First-principles data

With HSE06, we obtain for Na2Pb2S3 (C2/c) a theoretical band-gap energy of 1.96 eV.

With HSE06, we obtain for KNaO (Fddd) a theoretical band-gap energy of 3.21 eV.

Calculations on KO2V (I-42d) with r2SCAN yield a crystallographic density Dx of 3.27 g/cm³, an E_coh per atom of 5.04 eV/atom and a density of states at the Fermi level of 0.018 per eV per atom.

With r2SCAN, we obtain for NiTaTe2 (Pmna) an average volume per atom of 23.7 A^3/atom.

With r2SCAN, we obtain for Br6Mg2Zr (P3m1) an average volume per atom of 27.1 A^3/atom.

Calculations on Ac3NS3 (P63/m) with HSE06 yield a theoretical lowest direct bandgap of 2.86 eV.

Calculations on Co3Ga3Ge (R3m) with r2SCAN yield a total magnetic moment per atom of 0.00 μB/atom.

With r2SCAN, we obtain for CuKNa2O2 (I4mm) a VB-edge O(p) orbital fraction of 49 % and a Cu d character of the valence band edge of 48 %.

With PBE, we obtain for BeCeIr2Si (P4/nmm) a maximum magnetic moment on an individual atom of 0.52 Bohr magnetons, a magnetization of 0.10 T, a spin polarization ratio at the Fermi energy (absolute value) of 32 % and an energy advantage of parallel spin alignment over the best alternative arrangement of 4 meV per magnetic atom.

With r2SCAN, we obtain for LiCuMnSe2 (P2/m) a ΔHf of -0.84 eV/atom.

With r2SCAN, we obtain for EuPSe3 (P21/c) a total magnetic moment per atom of 1.40 μB/atom.

With r2SCAN, we obtain for Cs4P2O7 (C2/m) a total magnetic moment per atom of 0.00 μB/atom.